At the LC-ωPBE-D3(BJ)/SMD//B3LYP-D4 level, the aqueous cleavage of the Ta-O bond of TaO(OH)2-OTaO(OH)2 (a cluster model of Ta2O5) by HBr (3 further explicit waters, etchant at 1 mol/L, its parts already together, a path on which the metal first binds the new group) (remark: this method missed its lab check; the change with temperature is unreliable; the metal has fewer neighbors than in many solids, so may react far more easily than its film; the metal may hold too few waters; ωB97M-V's barriers on metals are below measured ones; forms with a further bridge, which can be much lower, were left out) shows a log10 of the Eyring rate per bond in s⁻¹ (80 °C, 1 mol/L of preassociated etchant) of 3.6.
According to ωB97M-V/C-PCM//B3LYP-D4, the aqueous cleavage of the Si-O bond of SiF3-OSi(CH3)3 (a cluster model of a silylated oxide or low-k film) by HF (3 additional explicit water molecules, 1 M etchant, associative mechanism) (remark: this method missed its lab check; the change with temperature is unreliable) has a log10 of the Eyring rate per bond in s⁻¹ (80 °C, 1 mol/L of etchant) of 2.0.
According to PBE0-D3(BJ)/SMD//B3LYP-D4, the aqueous oxidation of the Si-C bond of Si(OH)3-CH3 (a cluster model of a low-k organosilicate) by HO2⁻ (microsolvated by 3 additional H2O, c(etchant) = 1 mol/L, oxidation in multiple steps) (remark: this method missed its lab check; the change with temperature is unreliable) has a log10 of the Eyring rate per bond in s⁻¹ (80 °C, 1 mol/L of etchant) of -4.2.
According to r2SCAN-D4/SMD//B3LYP-D4, the Ga-N hydrolysis step in acidic wet etching of GaN (modeled by the Ga(OH)$_2$(H$_2$O)-NH$_2$ cluster) with aqueous H$_3$O⁺ (3 more waters included explicitly, 1 mol dm⁻³ etchant, proceeds by hydrolysis) (remark: this method missed its lab check; the change with temperature is unreliable; the metal has fewer neighbors than in many solids, so may react far more easily than its film; the metal may hold too few waters; ωB97M-V's barriers on metals are below measured ones) has a log10 of the Eyring rate per bond in s⁻¹ (80 °C, 1 mol/L of etchant) of 6.1 and a log10 of the Eyring rate per bond in s⁻¹ (160 °C, 1 mol/L of etchant) of 5.5.
According to PBE0-D3(BJ)/SMD//B3LYP-D4, the cleavage of the Si-Si bond in the Si model cluster Si(SiH$_3$)(OH)$_2$-SiH$_3$ by HO$_2$⁻ in aqueous solution with retention of the anion's O-O bond (3 additional explicit water molecules, 1 M etchant, associative mechanism) (remark: this method missed its lab check; the change with temperature is unreliable) has a log10 of the Eyring rate per bond in s⁻¹ (80 °C, 1 mol/L of etchant) of 7.0.
According to ωB97M-V/C-PCM//B3LYP-D4, the aqueous cleavage of the In-O bond of In(OH)2(H2O)-OZn(OH)(H2O)2 (a cluster model of an oxide of In, Ga, Zn or Sn, such as IGZO or ITO) by HF (extra explicit waters: 3, etchant: 1 M, path: new group binds to the metal first) (remark: this method missed its lab check; the change with temperature is unreliable; the metal has fewer neighbors than in many solids, so may react far more easily than its film; the metal may hold too few waters; ωB97M-V's barriers on metals are below measured ones; forms with a further bridge, which can be much lower, were left out) has a log10 of the Eyring rate per bond in s⁻¹ (80 °C, 1 mol/L of etchant) of 5.8.
According to ωB97M-V/C-PCM//B3LYP-D4, the aqueous cleavage of the Si-N bond of SiH-NH at a corner of the cage Si4(NH)6, whose other corners bear H (a cluster model of silicon nitride) by acid hydrolysis with H3O⁺ (3 additional explicit water molecules, 1 M etchant, associative mechanism) (remark: this method missed its lab check; the change with temperature is unreliable; rough, as its top isn't a saddle; ωB97M-V's Si-N barriers are far below those from measured etch rates) has a log10 of the Eyring rate per bond in s⁻¹ (80 °C, 1 mol/L of etchant) of 11.1 and a log10 of the Eyring rate per bond in s⁻¹ (160 °C, 1 mol/L of etchant) of 10.1.
According to LC-ωPBE-D3(BJ)/SMD//B3LYP-D4, the cleavage of the Ge–H bond in the Ge(SiH$_3$)F$_2$–H cluster model of SiGe by HF$_2$⁻ in aqueous solution (3 additional explicit water molecules, 1 M etchant, associative mechanism) (remark: this method missed its lab check; the change with temperature is unreliable; ωB97M-V's barriers for Ge and SiGe are far above those from measured etch rates) has a log10 of the Eyring rate per bond in s⁻¹ (80 °C, 1 mol/L of etchant) of -5.7.
At the LC-ωPBE-D3(BJ)/SMD//B3LYP-D4 level, the breaking of the Si-O bond in a cluster model of SiO$_2$, Si(OH)$_3$-OSi(OH)F$_2$, on reaction with F⁻ in the aqueous phase (3 additional explicit water molecules, 1 M etchant, associative mechanism) (remark: this method missed its lab check; the change with temperature is unreliable) shows a log10 of the Eyring rate per bond in s⁻¹ (80 °C, 1 mol/L of etchant) of 5.1.
At the ωB97M-V/C-PCM//B3LYP-D4 level, the aqueous Si(NH$_2$)$_3$-N(CH$_3$)SiH$_3$ + H$_3$PO$_4$ reaction (Si–N cleavage, SiCN cluster model) (3 additional explicit water molecules, 1 M etchant, associative mechanism) (remark: this method missed its lab check; the change with temperature is unreliable; probably overstates the barrier, as another protonated group would leave first; ωB97M-V's Si-N barriers are far below those from measured etch rates) shows a log10 of the Eyring rate per bond in s⁻¹ (80 °C, 1 mol/L of etchant) of 3.6 and a log10 of the Eyring rate per bond in s⁻¹ (160 °C, 1 mol/L of etchant) of 5.2.
According to PBE0-D3(BJ)/SMD//B3LYP-D4, the aqueous cleavage of the Si-O bond of SiF3-OSi(OH)3 (a cluster model of SiO2) by acid hydrolysis with H3O⁺ (3 further explicit waters, etchant at 1 mol/L, associative path) (remark: this method missed its lab check; the change with temperature is unreliable; probably too high, as the hydronium must stay beside the bond) has a log10 of the Eyring rate per bond in s⁻¹ (80 °C, 1 mol/L of etchant) of 1.0 and a log10 of the Eyring rate per bond in s⁻¹ (160 °C, 1 mol/L of etchant) of 1.2.
According to LC-ωPBE-D3(BJ)/SMD//B3LYP-D4, the aqueous Ga(OH)$_2$(H$_2$O)-PH$_2$ + HF reaction (Ga–P cleavage, GaP cluster model) (extra explicit waters: 6, etchant: 1 M, path: new group binds to the metal first) (remark: this method missed its lab check; the change with temperature is unreliable; the metal has fewer neighbors than in many solids, so may react far more easily than its film; the metal may hold too few waters; ωB97M-V's barriers on metals are below measured ones) has a log10 of the Eyring rate per bond in s⁻¹ (80 °C, 1 mol/L of etchant) of 4.4.
According to r2SCAN-D4/SMD//B3LYP-D4, Si–O bond scission by HF in water for the SiH$_2$(OSiH$_3$)–OSiH$_3$ cluster model of hydrogen silsesquioxane (HSQ) (3 additional explicit water molecules, 1 M etchant, associative mechanism) (remark: this method missed its lab check; the change with temperature is unreliable) has a log10 of the Eyring rate per bond in s⁻¹ (80 °C, 1 mol/L of etchant) of 5.0.
According to PBE0-D3(BJ)/SMD//B3LYP-D4, the aqueous cleavage of the Si-N bond of SiH(OH)2-NHSiH3 (a cluster model of silicon nitride) by water (helped by H3PO4) (3 further explicit waters, etchant at 1 mol/L, associative path) (remark: this method missed its lab check; the change with temperature is unreliable; ωB97M-V's Si-N barriers are far below those from measured etch rates) has a log10 of the Eyring rate per bond in s⁻¹ (80 °C, 1 mol/L of etchant) of 4.8 and a log10 of the Eyring rate per bond in s⁻¹ (160 °C, 1 mol/L of etchant) of 4.3.
According to LC-ωPBE-D3(BJ)/SMD//B3LYP-D4, the Ge(GeH$_3$)$_2$(SiH$_3$)-H + HO$_2$⁻ reaction (Ge-H oxidation in water, cluster model of SiGe) (microsolvated by 3 additional waters, 1 mol/L etchant, concerted oxidation) (remark: this method missed its lab check; the change with temperature is unreliable; B3LYP-D4 and ωB97M-V disagree, so the saddle may be misplaced; ωB97M-V's barriers for Ge and SiGe are far above those from measured etch rates) has a log10 of the Eyring rate per bond in s⁻¹ (80 °C, 1 mol/L of etchant) of -10.6.
According to r2SCAN-D4/SMD//B3LYP-D4, the wet-etch step in which aqueous OH⁻ breaks the Ga-P bond of the GaP cluster model GaCl$_2$(H$_2$O)-PH$_2$ (3 more waters included explicitly, 1 mol dm⁻³ etchant, proceeds by hydrolysis) (remark: this method missed its lab check; the change with temperature is unreliable; the metal has fewer neighbors than in many solids, so may react far more easily than its film; the metal may hold too few waters; ωB97M-V's barriers on metals are below measured ones) has a log10 of the Eyring rate per bond in s⁻¹ (80 °C, 1 mol/L of etchant) of -2.4.
According to PBE0-D3(BJ)/SMD//B3LYP-D4, the aqueous cleavage of the Si-Cl bond of Si(SiH3)3-Cl (a cluster model of silicon after a halogen's etch) by F⁻ (3 further explicit waters, etchant at 1 mol/L, associative path) (remark: this method missed its lab check; the change with temperature is unreliable; rough, as its top isn't a saddle) has a log10 of the Eyring rate per bond in s⁻¹ (80 °C, 1 mol/L of etchant) of 5.7.
According to LC-ωPBE-D3(BJ)/SMD//B3LYP-D4, the aqueous cleavage of the Si-O bond of Si(OH)3-OH by water (3 further explicit waters, in pure water, associative path) (remark: this method missed its lab check; the change with temperature is unreliable) has a log10 of the Eyring rate per bond in s⁻¹ (80 °C, in pure water) of -2.3 and a log10 of the Eyring rate per bond in s⁻¹ (160 °C, in pure water) of -1.3.
According to LC-ωPBE-D3(BJ)/SMD//B3LYP-D4, the aqueous cleavage of the Al-O bond of Al(OH)2(H2O)-OSi(OH)3 (a cluster model of a silicate of Al) by water (hydrolytic cleavage in neat water with 3 additional explicit waters) (remark: this method missed its lab check; the change with temperature is unreliable; the metal has fewer neighbors than in many solids, so may react far more easily than its film; the metal may hold too few waters; ωB97M-V's barriers on metals are below measured ones; forms with a further bridge, which can be much lower, were left out) has a log10 of the Eyring rate per bond in s⁻¹ (80 °C, in pure water) of 6.6 and a log10 of the Eyring rate per bond in s⁻¹ (160 °C, in pure water) of 6.3.
At the PBE0-D3(BJ)/SMD//B3LYP-D4 level, the HF-assisted hydrolysis of the Si–Si bond in the silicon cluster model SiH(SiH$_3$)$_2$-SiH$_3$ in aqueous solution (1 M etchant, +3 explicit H2O, direct reaction, no adduct formed) (remark: this method missed its lab check; the change with temperature is unreliable) shows a log10 of the Eyring rate per bond in s⁻¹ (80 °C, 1 mol/L of etchant) of -11.0.
At the ωB97M-V/C-PCM//B3LYP-D4 level, the Ga-Sb hydrolysis step in acidic wet etching of GaSb (modeled by the GaCl$_2$(H$_2$O)-SbH$_2$ cluster) with aqueous H$_3$O⁺ (3 more waters included explicitly, 1 mol dm⁻³ etchant, proceeds by hydrolysis) (remark: this method missed its lab check; the change with temperature is unreliable; the metal has fewer neighbors than in many solids, so may react far more easily than its film; the metal may hold too few waters; ωB97M-V's barriers on metals are below measured ones) shows a log10 of the Eyring rate per bond in s⁻¹ (80 °C, 1 mol/L of etchant) of -4.0 and a log10 of the Eyring rate per bond in s⁻¹ (160 °C, 1 mol/L of etchant) of -2.7.
According to PBE0-D3(BJ)/SMD//B3LYP-D4, the aqueous cleavage of the Ge-O bond of Ge(OH)3-OSiH3 (a cluster model of SiGe's oxide) by water (helped by NH3) (3 further explicit waters, etchant at 1 mol/L, associative path) (remark: this method missed its lab check; the change with temperature is unreliable) has a log10 of the Eyring rate per bond in s⁻¹ (80 °C, 1 mol/L of etchant) of 5.5.
At the ωB97M-V/C-PCM//B3LYP-D4 level, the Si-O bond-breaking step in wet etching of low-k SiCOH (modeled by the Si(CH$_3$)$_3$-OH cluster) by H$_3$PO$_4$ in water (1 M etchant, +3 explicit H2O, direct reaction, no adduct formed) (remark: this method missed its lab check; the change with temperature is unreliable; a structure keeps a stray imaginary mode) shows a log10 of the Eyring rate per bond in s⁻¹ (80 °C, 1 mol/L of etchant) of -3.2 and a log10 of the Eyring rate per bond in s⁻¹ (160 °C, 1 mol/L of etchant) of -1.7.
According to PBE0-D3(BJ)/SMD//B3LYP-D4, the Ge–H cleavage reaction of Ge(OH)$_3$-H with HF$_2$⁻ in water (3 additional explicit water molecules, 1 M etchant, associative mechanism) (remark: this method missed its lab check; the change with temperature is unreliable; ωB97M-V's barriers for Ge and SiGe are far above those from measured etch rates) has a log10 of the Eyring rate per bond in s⁻¹ (80 °C, 1 mol/L of etchant) of -4.8.